First-principles data

| Crystal | Case | Method | Remark | WF [eV] |
|---|---|---|---|---|
| Zn2NF | sheet | LAK | doubtful | 3.83 |
| LuLaTe6 (lutetium lanthanum telluride) | 2D slab | PBE | - | 5.21 |
| TiVSnS6 (titanium vanadium tin sulfide) | 2D slab, isotropic in-plane strain of -2% | PBEsol | - | 5.77 |
| NbWS4 (niobium tungsten sulfide) | 2D slab, isotropic in-plane strain of +2.4% | PBE | - | 5.95 |
| SnMoS4 (tin molybdenum sulfide) | 2D slab | PBE | - | 5.96 |
| TaWSe4 | sheet | PBEsol | - | 5.34 |
| TiSe2 (titanium selenide) | 2D slab | HSE06 | doubtful: this k-mesh is coarse for a metal | 5.12 |
| ordered SnSe0.5Te0.5 | 2D slab, lattice parameters set to Ge2SeTe values | rev-vdW-DF2 | - | 3.68 |